Simulation summary

Sc-Ni compound ScNi₃ (space group P4̄m2, No. 115), (113)-oriented surface by DFT-r2SCAN → γ_surf 2.1 J/m^2
zinc tin phosphide (ZnSnP₂) (space group Cm, No. 8) by DFT-HSE06 → calculated band gap Eg 1.1 eV; vs expt.: ZnSnP2 (I-42d): band gap 1.66 eV (298 K, direct)
PbHfO₄ (lead hafnium oxide) (space group Cmmm, No. 65) by DFT-HSE06 → calculated smallest direct gap 2.54 eV, calculated band gap including spin-orbit coupling 2.58 eV
K5PS (space group P63/mmc) by r2SCAN+rVV10 → shear modulus of elasticity 10 GPa, Young modulus 25 GPa
Sc₂V₄O₉ (scandium vanadium oxide) (space group P3̄c1, No. 165) by DFT-HSE06 → largest local moment 1.54 μ_B, volume magnetization μ0M 0.00 T, E(lowest non-FM order) − E(FM) -7 meV per magnetic atom
TbY3Au2As4 (space group P63/mmc), neutral Tb vacancy, Tb-rich by DFT-r2SCAN → defect formation enthalpy ΔHf 5.3 eV
ZrNiAs (zirconium nickel arsenide) (space group Pnma, No. 62) by DFT-r2SCAN → shear modulus of elasticity 77 GPa, Young modulus 201 GPa
CuSi (copper silicide) (space group Immm, No. 71) by DFT-r2SCAN → calculated band gap Eg 0.0 eV
SrBi2O4 (space group P42/mbc) by DFT-HSE06 → calculated smallest direct gap 3.68 eV
Bi₂Mg₈Te₅ (bismuth magnesium telluride) (space group I4̄m2, No. 119) by DD-RSH-CAM with spin-orbit coupling → calculated band gap Eg 1.4 eV
Ba₄Te₃ (barium telluride) (space group R3̄m, No. 166) by r2SCAN+rVV10 → formation energy from the elements -1.8 eV/atom
MgPtO₂(OH)₂ (space group C2/m, No. 12) by DFT-r2SCAN → net magnetic moment μ 0.0 Bohr magnetons per atom
ZrIBr2 (space group C2) by r2SCAN+rVV10 → cell volume per atom 33 Å³/atom
Ba₃Sr₂Sn₄O₁₃ (barium strontium tin oxide) (space group Cmcm, No. 63) by DFT-HSE06 → calculated smallest direct gap 3.47 eV, calculated band gap including spin-orbit coupling 3.43 eV
Ho-Pt compound Ho₃Pt (space group Pnma, No. 62), (110)-oriented surface by DFT-r2SCAN → vacuum work function 3.4 eV
CuPt-ordered GaAs₀.₅P₀.₅, (112̄0)-oriented surface by DFT-r2SCAN → γ_surf 0.8 J/m^2
ilmenite-type cadmium metagermanate by DFT-HSE06 → calculated smallest direct gap 3.52 eV
CuAl₃O₆ (copper aluminum oxide) (space group R3, No. 146) by DFT-r2SCAN → shear modulus of elasticity 146 GPa, Young modulus 365 GPa
K₅As₄ (potassium arsenide) (space group P2₁/c, No. 14) by r2SCAN+rVV10 → cell volume per atom 34 Å³/atom
Sr₇Sb₂O₁₂ (space group R32, No. 155), (011̄2)-oriented surface by DFT-r2SCAN (remark: on (01−12), C next to Sr, H to O and Sr) → Ea(CH₄(g) dissociative adsorption, r2SCAN) 0.29 eV, energy barrier for CH₄ dissociation from the molecularly adsorbed state (r²SCAN) 0.56 eV, r²SCAN transition state energy for dissociative chemisorption of CH₄ 0.29 eV
SrCu₂GeSe₄ (space group P3₁21, No. 152) by DFT-HSE06 → calculated band gap Eg 1.7 eV
LuNiAl4 (space group Cmcm) by DFT-r2SCAN → formation energy from the elements -0.6 eV/atom
TbBiCu2O2S2 (space group P4mm) by DFT-HSE06 (remark: 4f levels left out) → calculated smallest direct gap 1.80 eV, calculated band gap including spin-orbit coupling 1.53 eV
Rb₂SrO₂ (rubidium strontium oxide) (space group Pbcn, No. 60) by DFT-HSE06 → cell volume per atom 24 Å³/atom